DFT results

1. NpTlLi2O6 (No. 146): r2SCAN shifted to the HSE06 gap + spin-orbit coupling long-wavelength index of refraction 2.29, ion-clamped dielectric constant 5.25, RI at 589 nm 2.47, long-wavelength Δn 0.000, Δn(589 nm) 0.027, absorption threshold for vertical transitions at α = 1 μm⁻¹ 2.40 eV